1. reaction of H<sub>2</sub>O with SiCl(OH)<sub>2</sub>(OSiH<sub>3</sub>) in water to give HCl and Si(OH)<sub>3</sub>(OSiH<sub>3</sub>), undissociated molecules at 1 mol/L in pure water, no explicit solvent: DLPNO-CCSD(T)/CBS//B3LYP-D4 plus ωB97M-V/SMD solvation (remark: checked against only a few measurements) G(products) − G(reactants) at 25 °C -11.8 kJ/mol
2. amorphous SiO<sub>2</sub> surface bearing 4.1 OH groups per nm², reaction O-H* + Hf(NEtMe)4 → O-Hf(NEtMe)3* + HNEtMe (Hf(NEtMe)4 = tetrakis(ethylmethylamido)hafnium) at a full inhibitor layer of trimethoxy(propyl)silane (bound by Si(nPr)(OMe)3 + H* → SiC5H13O2* + CH4O; 2.8 per nm²), less one molecule per cell,, 1.45 nm² cell, gas at 10 Pa: transition-state theory on ωB97M-V//r²SCAN+rVV10 (remark: not checked against measurements; crowded by its periodic images; from a constrained structure, not a true saddle; one patch of a glass that a learned potential made; the slab has a lower form; with estimated vibrations) lg(r<sub>net</sub> / s⁻¹) per site, competing pathways excluded, T = 150 °C 3.8, lg(r<sub>net</sub> / s⁻¹) per site, competing pathways excluded, T = 250 °C 1.8, lg(r<sub>net</sub> / s⁻¹) per site, competing pathways excluded, T = 350 °C 0.3
3. thermal ALD of CoSi2 on Si-terminated CoSi2(111) from Co(EtCp)2, then SiH4, doses: 10 Pa for 2 s then 100 Pa for 10 s, with 5 s purges: a mean-field microkinetic model on optB88-vdW//rev-vdW-DF2 (worse than guessing on published processes) (remark: this model missed its lab check; growth from the precursor alone may be false; the model has no sink for the precursor's carbon, so any that stays limits growth; no growth of CoSi2, with solid C favoured; that may be false, as this functional puts deposition too far uphill; not yet steady) net per-cycle Co growth at 300 °C 0.10 atoms/nm², net per-cycle Si growth at 300 °C 0.21 atoms/nm²
4. periclase (magnesium oxide), C replacing O (C<sub>O</sub>), charge +4, C relaxed off the site, like an interstitial beside a vacancy: DFT (PBEsol) on-site spring constant k<sub>min</sub> of carbon in the most compliant direction 24.3 eV/Å², C self-force constant in the principal direction of intermediate stiffness 24.3 eV/Å², on-site IFC of C (stiffest axis) 30.2 eV/Å²
5. bare Mo(110), phenol adsorbed, 1.12 nm² cell: optB88-vdW//r²SCAN+rVV10 (remark: not checked against measurements) E<sub>ads</sub> of the molecule (negative = bound) -2.48 eV
6. dissociation of adsorbed C2 into 2 C adatoms on Al/Sc-terminated Al<sub>3</sub>Sc(111): harmonic transition-state theory on RPBE//rev-vdW-DF2 (remark: the surface itself rearranges) log10 of the forward rate coefficient in s⁻¹ at 200 °C -1.8, log10 of the forward rate coefficient in s⁻¹ at 300 °C 0.8, log10 of the forward rate coefficient in s⁻¹ at 400 °C 2.7
7. NH<sub>3</sub> on β-Si<sub>3</sub>N<sub>4</sub>(0001) with surface coverages of 6.0 OH/nm² and 6.0 NH/nm², coverage 0.67 per nm², intact: RPA@PBEsol//r²SCAN+rVV10 (remark: not checked against measurements; the surface is metastable, as it has a lower form) adsorbate binding energy E<sub>b</sub> (more negative = stronger binding) -0.52 eV
8. the Σ77 (8-23)[11-2] symmetric tilt grain boundary in diamond-cubic Si: r2SCAN meta-GGA r<sub>max</sub> of interstitial sites (site centre to nearest nucleus) 2.77 Å
9. outward diffusion of O at the Si-terminated MnP-type RhSi(011) surface, axes b < a < c, 1.3 O atoms/nm², from its most stable site 2.15 to 4.3 Å deep to that up to 2.15 Å deep: RPBE on rescaled rev-vdW-DF2 geometries (remark: not checked against measurements; a whole plane shifted sideways, so it may depend on the slab's size) effective barrier for the overall process, ZPE not included 0.16 eV
10. reaction Al3Sc(s) + AlH3(N(CH3)3)(g) → Al4C3(s) + ScN(s) + 6 H2(g): optB88-vdW//rev-vdW-DF2 (remark: this method missed its lab check, putting depositions too far uphill) electronic energy of reaction -2.86 eV, ΔG at 200 °C with each gas at 1 bar -6.46 eV, ΔG at 300 °C with each gas at 1 bar -6.99 eV, ΔG at 400 °C with each gas at 1 bar -7.53 eV
11. orthorhombic titanium monoboride (TiB) (space group Pnma, no. 62), (011) top surface, current in that plane and perpendicular to [01-1], single crystal with fully diffuse surfaces: r²SCAN + a Boltzmann size-effect model (remark: not checked against measurements; its bulk resistivity comes from a calculation that missed its lab check) 295 K resistivity of a square nanowire, 5 nm × 5 nm cross-section 68.5 μΩ cm, 295 K resistivity of a square nanowire, 10 nm × 10 nm cross-section 46.4 μΩ cm, 295 K resistivity of a square nanowire, 20 nm × 20 nm cross-section 35.5 μΩ cm
12. iron–tin neutral-atom pair in isolation, lowest electronic state found, relative to the separate atoms: scalar-relativistic ωB97M-V (remark: not checked against measurements) two-body interaction energy at 0.3 Å separation 8232.8 eV, two-body interaction energy at 0.35 Å separation 5552.3 eV, two-body interaction energy at 0.4 Å separation 3876.9 eV, two-body interaction energy at 0.45 Å separation 2801.3 eV, two-body interaction energy at 0.5 Å separation 2040.6 eV, two-body interaction energy at 0.6 Å separation 1083.6 eV